First-principles data

SnGe$_4$Pb (P3m1) was studied in HSE12, where its computed band gap equals 0.00 eV.
CdCo3O4 (P-4m2) was studied in rev-vdW-DF2 (remark: not the ground state), where its net moment equals 1.00 μB per atom.